First-principles data

## N vacancy near the interface of SiO2 on Si3N4, 3-coordinated site (all Si) in amorphous Si3N4, 6.2 Å away from interface 2
DFT-HSE06 results
remark: one site in one model; this method missed its lab check
effective U for charge state -1: 0.55 eV
effective U for charge state -2: -0.06 eV

## a-InGaZnO (In:Ga:Zn = 1:4:1) with one O atom replaced by N, O site, first coordination shell in the undefected structure: 3 Ga at 1.80, 1.81, 2.03 Å
DD-PBE0 results
remark: a learned potential made the glass; not checked against measurements, and a related check on crystals missed; a single hole may be bound too weakly; one site in one model; includes a lasting rearrangement of the glass
effective correlation energy U_eff: 0.13 eV

## interstitial oxygen in amorphous indium zinc oxide (In:Zn = 1:1), peroxide dumbbell when relaxed at charge 0, O–Zn 2.12 Å and O–In 2.19 Å at one end, O–In 2.25/2.34/2.55 Å at the other
HISS results
remark: a learned potential made the glass; not checked against measurements, and a related check on crystals missed; a single hole may be bound too weakly; one site in one model; includes a lasting rearrangement of the glass
effective correlation energy U_eff: -1.32 eV

## O interstitial in amorphous In-Ga-Zn-O (In:Ga:Zn = 4:2:3), at a site where it rests at charge 0 as a peroxide ion, with O bonded to Zn at 1.91 Å, Zn at 2.05 Å, and O bonded to In at 2.13 Å, In at 2.28 Å, In at 2.52 Å
HISS results
remark: a learned potential made the glass; not checked against measurements, and a related check on crystals missed; a single hole may be bound too weakly; one site in one model
effective correlation energy U_eff: -1.90 eV

## substitutional N on the O site in amorphous Ga-Zn-O (Ga:Zn = 1:1), O site with Ga–O = 1.89 Å and Zn–O = 1.94, 1.97, 2.05 Å before defect formation
DD-PBE0 results
remark: a learned potential made the glass; not checked against measurements, and a related check on crystals missed; a single hole may be bound too weakly; one site in one model
effective correlation energy U_eff: -0.23 eV

## substitutional N on the O site in amorphous In-Ga-O (In:Ga = 1:1), in place of an O atom that was bonded to two Ga (1.98, 2.04 Å) and two In (2.16, 2.54 Å)
DFT-r2SCAN results
remark: a learned potential made the glass; not checked against measurements, and a related check on crystals missed; a single hole may be bound too weakly; one site in one model
effective correlation energy U_eff: -0.51 eV

## nitrogen-on-oxygen substitutional defect in InGaZnO4 (amorphous, 270 K/ps cooling), host O site with Ga/Zn/In/In neighbours originally at 1.83/2.02/2.14/2.21 Å
HSE06 (relaxed in HSE06) results
remark: a learned potential made the glass; not checked against measurements, and a related check on crystals missed; one site in one model
effective correlation energy U_eff: -0.03 eV

## interstitial O near the a-Al2O3/a-InGaZn4O7 interface, amorphous Al2O3 layer, 2.3 Å away from interface 2, bonded to 3 aluminum atom(s) when the charge is 0 and 3 when it is -2
DFT-r2SCAN results
remark: one site in one model; the defect moves or rebonds away from this site; not converged with the cell's size; the same calculation in HSE06 missed its lab check
effective U for charge state -1: -0.13 eV

## interstitial O in amorphous Ga-Zn oxide (Ga:Zn = 2:1), at a site where it rests at charge 0 as a peroxide ion, with O bonded to Ga at 1.92 Å, Zn at 1.96 Å, and O bonded to Ga at 1.87 Å
HSE06 (relaxed in HSE06) results
remark: a learned potential made the glass; not checked against measurements, and a related check on crystals missed; one site in one model; a lower form of another sort isn't counted
effective correlation energy U_eff: -0.50 eV

## O interstitial in amorphous In-Ga-Zn-O (In:Ga:Zn = 1:2:1), peroxide dumbbell when relaxed at charge 0, O–Zn 2.03 Å and O–In 2.17 Å at one end, O–In 2.18/2.25/2.52 Å at the other
DFT-HSE06 results
remark: a learned potential made the glass; not checked against measurements, and a related check on crystals missed; a single hole may be bound too weakly; one site in one model
effective correlation energy U_eff: -0.50 eV

## peroxide O-O bond arising from self-trapping of holes (net charge +2) in amorphous In-Ga-Zn-O with [In]:[Ga]:[Zn] = 10:1:1, on atoms within a few Å of an O site at the VBM, initial bond lengths O–Ga 1.89 Å and O–In 2.10, 2.25, 2.38 Å
HISS results
remark: a learned potential made the glass; not checked against measurements, and a related check on crystals missed; a single hole may be bound too weakly; one site in one model; includes a lasting rearrangement of the glass
effective correlation energy U_eff: -0.87 eV

## O vacancy near the interface of SiO2 on the polar faces of 4H-SiC, interface 2, 4H-SiC (000-1) (C face)/amorphous SiO2, d = 3.8 Å into the SiO2, site bonded to 2 Si atoms
HISS results
remark: one site in one model; the same calculation in HSE06 missed its lab check
effective U for charge state +1: -1.10 eV

## interstitial oxygen in amorphous indium gallium oxide (In:Ga = 1:2), at a site where it rests at charge 0 as a peroxide ion, with O bonded to Ga at 1.90 Å, Ga at 1.97 Å, and O bonded to In at 2.15 Å, In at 2.26 Å
DFT-HSE06 results
remark: a learned potential made the glass; not checked against measurements, and a related check on crystals missed; a single hole may be bound too weakly; one site in one model
effective correlation energy U_eff: -0.71 eV

## substitutional N on the O site in amorphous In-Ga-O (In:Ga = 2:1), oxygen position formerly bound to one gallium (1.81 Å) and two indium atoms (2.14, 2.28 Å)
HSE06 (relaxed in HSE06) results
remark: a learned potential made the glass; not checked against measurements, and a related check on crystals missed; one site in one model
effective correlation energy U_eff: 0.63 eV

## interstitial H near the interface of SiO2 on Si0.75Ge0.25(110) strained to Si, 0.1 Å into the Si0.75Ge0.25 from interface 2, bonded to 2 Si at charge +1, bonded to 1 Si at charge -1
TASK results
remark: one site in one model; its depth differs with its charge; the same calculation in HSE06 missed its lab check
effective U for charge state 0: -0.39 eV

## peroxide O-O bond arising from self-trapping of holes (net charge +2) in amorphous In-Ga-Zn-O with [In]:[Ga]:[Zn] = 3:1:2, on atoms within a few Å of an O site at the VBM, initially bonded to Zn (1.96 Å), In (2.05 Å) and In (2.07 Å)
DFT-HSE06 results
remark: a learned potential made the glass; not checked against measurements, and a related check on crystals missed; a single hole may be bound too weakly; one site in one model
effective correlation energy U_eff: -0.51 eV

## an N vacancy near the interface of Si3N4 on the polar faces of GaN, 1.5 Å into the amorphous Si3N4 from interface 1, the Ga face, (0001), of GaN against Si3N4, at a site bonded to 1 Ga + 2 Si
DFT-r2SCAN results
remark: one site in one model; the defect moves or rebonds away from this site; the same calculation in HSE06 missed its lab check
effective U for charge state 0: -0.49 eV

## undercoordinated Si atom with three Si neighbours near the interface of an Al2O3/SiO2 stack on Si(001), 0.7 Å from the bottom SiO2/Si(001) interface (interface 4), on the Si side
HISS results
remark: one site in one model; the same calculation in HSE06 failed its lab check
effective U for charge state 0: 1.15 eV

## a regular O atom (as a self-trapping site) near the interface of amorphous HfO2 on amorphous In3GaZn2O8, 6.2 Å into the amorphous HfO2 from interface 2, at a site bonded to 2 Hf
TASK results
remark: one site in one model; the same calculation in HSE06 missed its lab check
effective U for charge state +1: -0.11 eV

## peroxide O-O bond arising from self-trapping of holes (net charge +2) in amorphous In-Ga-Zn-O with [In]:[Ga]:[Zn] = 1:3:2, in a few-Å radius around an O site at the VB edge, original nearest neighbors Ga 1.84 Å, Ga 1.86 Å, Zn 1.97 Å
HISS results
remark: a learned potential made the glass; not checked against measurements, and a related check on crystals missed; a single hole may be bound too weakly; one site in one model
effective correlation energy U_eff: -0.50 eV

## missing O atom near the interface of an Al2O3 film on Ge(001), within the amorphous Al2O3 layer, 1.4 Å from its boundary with the upper (001) face of Ge (interface 1), 1 Al and 1 Ge in the site's first coordination shell
TASK results
remark: one site in one model; includes a wider rearrangement of the stack; the carrier is trapped on other atoms nearby; not converged with the cell's size; a lower structure may be missing; the same calculation in HSE06 missed its lab check
effective U for charge state +1: -1.41 eV

## H_i near the SiO2/Si0.5Ge0.5(001) interface, Si0.5Ge0.5 strained to Si, 8.4 Å from interface 1 on the Si0.5Ge0.5 side, q = +1: bonded to 1 Ge and 1 Si, q = -1: bonded to 1 Si
DFT-HSE06 results
remark: one site in one model; this method missed its lab check
effective U for charge state 0: -0.57 eV

## an O vacancy near the interface of amorphous Al2O3 on amorphous InGa3Zn2O8, 4.2 Å into the amorphous Al2O3 from interface 1, at a site bonded to 4 Al
HISS results
remark: one site in one model; a lower structure may be missing; the same calculation in HSE06 missed its lab check
effective U for charge state +1: -1.09 eV

## O vacancy near the interface of SiO2 on the polar faces of GaN, interface 1, GaN (0001) (Ga face)/amorphous SiO2, d = 1.2 Å into the SiO2, site bonded to 1 Ga + 1 Si atoms
TASK results
remark: one site in one model; the same calculation in HSE06 missed its lab check
effective U for charge state +1: -0.54 eV